Formula & Symmetry & System & Method & Remark & Result \\
\hline
coherently strained Ru on Cu(110) & - & 1 ML & r2SCAN+rVV10 & - & electronic work function (EWF) 4.91 eV; closest film–substrate contact to Cu, first film layer 2.55 angstrom; Bader charge per atom in the first layer -0.08 e; surface-layer spin moment per atom, magnitude, from Hirshfeld analysis 0.68 μ_B; top-layer d-band center, εd − EF -1.26 eV \\
pseudomorphic Os on Mg(0001) & - & 1 monolayer & r2SCAN+rVV10 & - & electronic work function (EWF) 5.35 eV; closest film–substrate contact to Mg, first film layer 2.68 angstrom; surface-layer spin moment per atom, magnitude, from Hirshfeld analysis 1.11 μ_B; top-layer d-band center, εd − EF -0.84 eV \\
pristine Ru(0001) & - & full inhibitor layer of butylamine (bound by BuNH2 → C4H10N* + ½ H2), 1.57 nm² supercell, coverage of 2.5 molecules/nm² & r2SCAN+rVV10 & - & vacuum level relative to the Fermi level, E_vac − EF 3.01 eV \\
CoSi2 (cobalt disilicide) & Fm-3m, no. 225 & unsupported 1.24-nm-thick nanosheet with (100) faces, made, 9-layer slab, Si-terminated on both sides & RPBE on rescaled r2SCAN geometries & this method missed its lab check on elements' work functions & workfunction ϕ 4.70 eV \\
Al3Sc (scandium trialuminide) & Pm-3m, no. 221 & unsupported 1.18-nm-thick nanosheet with (111) faces, made, slab of 5 atomic layers, ordered Cl adlayer (3.5 atoms/nm²) on the top surface & r²SCAN & this method missed its lab check on elements' work functions & work function Φ averaged over both faces 4.44 eV \\
N adsorbed on clean Mo(110), coverage 10.7 nm⁻² & - & periodic surface cell, 0.84 nm² in area & rev-vdW-DF2//r2SCAN+rVV10 & a rebuilt layer, which a real surface needn't reach; r2SCAN+rVV10 missed its lab check on level shifts & electronic work function 4.65 eV; work function change relative to the unmodified surface -0.13 eV \\
surface-bound SiH3 on the mixed Co/Si-terminated (100) plane of CoSi & - & slab area 1.17 × 10⁻¹⁴ cm² per cell & rev-vdW-DF2 & - & work function at an adsorbate density of 0.9 nm⁻² 4.77 eV; adsorbate Bader charge, averaged over the adlayer, at 0.9 adsorbates/nm² 0.06 e; work function at an adsorbate density of 1.7 nm⁻² 4.75 eV; adsorbate Bader charge, averaged over the adlayer, at 1.7 adsorbates/nm² 0.07 e; work function at an adsorbate density of 3.4 nm⁻² 4.70 eV; adsorbate Bader charge, averaged over the adlayer, at 3.4 adsorbates/nm² 0.07 e \\
layer of Si adatoms on the (111) surface of Rh & - & slab area 1.01 × 10⁻¹⁴ cm² per cell & rev-vdW-DF2 & - & work function at an adsorbate density of 1.0 nm⁻² 5.30 eV; adsorbate Bader charge, averaged over the adlayer, at 1.0 adsorbates/nm² 0.81 e; work function at an adsorbate density of 4.0 nm⁻² 5.05 eV; adsorbate Bader charge, averaged over the adlayer, at 4.0 adsorbates/nm² 0.79 e; work function at an adsorbate density of 6.0 nm⁻² 5.05 eV; adsorbate Bader charge, averaged over the adlayer, at 6.0 adsorbates/nm² 0.72 e \\
atomic O adlayer on Al/Ir-terminated IrAl(110) & - & slab area 1.02 × 10⁻¹⁴ cm² per cell & rev-vdW-DF2 & - & work function at an adsorbate density of 1.0 nm⁻² 5.27 eV; adsorbate Bader charge, averaged over the adlayer, at 1.0 adsorbates/nm² -1.44 e; work function at an adsorbate density of 3.9 nm⁻² 5.46 eV; adsorbate Bader charge, averaged over the adlayer, at 3.9 adsorbates/nm² -1.45 e; work function at an adsorbate density of 5.9 nm⁻² 5.69 eV; adsorbate Bader charge, averaged over the adlayer, at 5.9 adsorbates/nm² -1.43 e \\
pristine W(110) & - & full inhibitor layer of p-toluidine (bound by toluidine → C7H8N* + ½ H2), 1.48 nm² supercell, coverage of 2.0 molecules/nm² & r2SCAN+rVV10 & - & vacuum level relative to the Fermi level, E_vac − EF 2.56 eV \\
NiSi (nickel monosilicide) & Pnma, no. 62 & freestanding [010]-oriented nanowire, 0.8 nm in diameter,, 14-atom Ni7Si7 repeat unit & r²SCAN & this method missed its lab check on elements' work functions; partly reconstructed from the ideal cut; magnetic here, unlike the bulk, perhaps spuriously & workfunction ϕ 4.56 eV \\
Ti adatom overlayer on N/Ti-terminated TiN(100) & - & slab area 1.07 × 10⁻¹⁴ cm² per cell & rev-vdW-DF2 & lies above a mixture of thinner and denser layers in rev-vdW-DF2 & work function at an adsorbate density of 3.7 nm⁻² 3.29 eV; adsorbate Bader charge, averaged over the adlayer, at 3.7 adsorbates/nm² 0.32 e; work function at an adsorbate density of 5.6 nm⁻² 3.48 eV; adsorbate Bader charge, averaged over the adlayer, at 5.6 adsorbates/nm² 0.33 e; work function at an adsorbate density of 9.3 nm⁻² 3.81 eV; adsorbate Bader charge, averaged over the adlayer, at 9.3 adsorbates/nm² 0.36 e \\
F adsorbed on clean Cu(110), coverage 11.2 nm⁻² & - & periodic surface cell, 0.72 nm² in area & rev-vdW-DF2//r2SCAN+rVV10 & a rebuilt layer, which a real surface needn't reach; r2SCAN+rVV10 missed its lab check on level shifts & electronic work function 6.06 eV; work function change relative to the unmodified surface 1.33 eV \\
layer of adsorbed SiF on silicon-terminated NbSi2 (10-12) & - & slab area 1.53 × 10⁻¹⁴ cm² per cell & rev-vdW-DF2 & - & work function at an adsorbate density of 0.7 nm⁻² 5.05 eV; adsorbate Bader charge, averaged over the adlayer, at 0.7 adsorbates/nm² -0.22 e; work function at an adsorbate density of 2.0 nm⁻² 5.30 eV; adsorbate Bader charge, averaged over the adlayer, at 2.0 adsorbates/nm² -0.25 e; work function at an adsorbate density of 3.9 nm⁻² 5.58 eV; adsorbate Bader charge, averaged over the adlayer, at 3.9 adsorbates/nm² -0.23 e \\
WSi2 (tungsten disilicide) & I4/mmm, no. 139 & freestanding [001]-oriented nanowire, 0.63 nm in diameter,, 18-atom W6Si12 repeat unit & RPBE on rescaled r2SCAN geometries & this method missed its lab check on elements' work functions & workfunction ϕ 4.46 eV \\
pseudomorphic Fe on Rh(110) & - & 3 monolayers & r2SCAN+rVV10 & the slab's magnetism may be an artefact & electronic work function (EWF) 4.02 eV; closest film–substrate contact to Rh, first film layer 2.54 angstrom; Bader charge per atom in the first layer 0.36 e; surface-layer spin moment per atom, magnitude, from Hirshfeld analysis 3.20 μ_B; top-layer d-band center, εd − EF -1.35 eV \\